First-principles data

Crystal	Space group	Case	Theory	Remark	Formation energy [eV]
Au8Ca3Si3	P-1, #2	neutral Va(Si) (5-fold site), 28 atoms per supercell, pure elements as reference	HSE06	doubtful: it includes the strain energy of another functional's geometry	0.6
Pd8Co	I4/mmm, #139	neutral B(i), 27-atom simulation cell, Pd-rich chemical potentials	PBEsol	-	-0.6
Sr2CuNi3Sb4	P-4m2	neutral Ni vacancy (5-fold site), 30-atom cell, from the pure elements	PET-OMat-S (machine-learned potential)	-	0.6
Pd3Pt4	Immm, #71	neutral Va(Pt) (next to 5 Pd and 7 Pt), 35-atom simulation cell, Pd-rich chemical potentials	SOGGA	doubtful: it includes the strain energy of another functional's geometry	1.7
Mg6CdZnS8	P4/mmm	neutral Mg vacancy (site 2 of 3), 32-atom cell, from the pure elements	SevenNet-l3i5 (machine-learned potential)	-	4.1
Ni5Nb3Sb5	C2, #5	neutral Ni(Sb) (site 2 of 3), 26 atoms per supercell, pure elements as reference	rev-vdW-DF2	doubtful: it includes the strain energy of another functional's geometry	3.3
Al16Ir7Ti6	Fm-3m, #225	neutral Va(Ir) (site 1 of 2), 29 atoms per supercell, pure elements as reference	r2SCAN+rVV10	doubtful: it includes the strain energy of another functional's geometry	3.2
Mg4Au2Ag3	P-3m1	neutral Au vacancy, 36-atom cell, from the pure elements	PBEsol	-	1.6
SnNi5	R32, #155	neutral Va(Ni) (next to 10 Ni and 2 Sn), 24-atom simulation cell, Ni-rich chemical potentials	MACE-MPA-0 (machine-learned potential)	-	1.1
Pb5S2Se3	C2/m, #12	neutral Cu(i), 30 atoms per supercell, pure elements as reference	WC	doubtful: it includes the strain energy of another functional's geometry	1.1
PtSnS	Pca21	neutral Pt vacancy, 24-atom cell, from the pure elements	r2SCAN+SOC	doubtful: it includes the strain energy of another functional's geometry	3.0
Ga3AuV12	Pmmm, #47	neutral Au(Ga) (site 1 of 2), 32 atoms per supercell, pure elements as reference	r²SCAN	-	0.4
Sn4VS5Se5	P3m1, #156	neutral Li(i), 45 atoms per supercell, pure elements as reference	PET-OMat-S (machine-learned potential)	doubtful: it includes the strain energy of another functional's geometry	-1.6
Ti2Hf2C3N	R-3m, #166	neutral Va(Ti), 32 atoms per supercell, pure elements as reference	PBEsol	-	7.2
GaPd2Ba	Pmmn, #59	neutral Va(Pd), 32 atoms per supercell, pure elements as reference	PBEsol	-	1.3
Pd4La3Ca3	C2, #5	neutral Va(La) (site 1 of 2), 30 atoms per supercell, pure elements as reference	MACE-MPA-0 (machine-learned potential)	-	2.4
Heusler InCu2Ti	Fm-3m, #225	neutral Cu(Ti), 32 atoms per supercell, pure elements as reference	PBEsol	-	1.1
Bi4Ag3YBa2	P-4m2, #115	neutral Y(Ba), 30 atoms per supercell, pure elements as reference	r²SCAN	doubtful	1.8
Cu4Au	C2/m, #12	neutral Va(Au), 30-atom simulation cell, Au-rich chemical potentials	r2SCAN+D3(BJ)	-	1.7
Pd3Pt3Rh	R-3, #148	neutral Pd(Pt), 28 atoms per supercell, pure elements as reference	PET-OMat-S (machine-learned potential)	-	0.0
Cs3CdH5	I4/mcm	neutral H vacancy (6-fold site), 36-atom cell, from the pure elements	r²SCAN	-	1.0
Zn2CaSrAs3	P-1, #2	neutral Ca(Sr), 28 atoms per supercell, pure elements as reference	HSE06	doubtful: it includes the strain energy of another functional's geometry	0.2
Sn4S3Se4Te	R3m, #160	neutral Se(i), 24 atoms per supercell, pure elements as reference	PBEsol	-	0.7
TaTiSb	I4/mmm, #139	neutral Va(Ti), 30 atoms per supercell, pure elements as reference	TM	doubtful: it includes the strain energy of another functional's geometry	1.6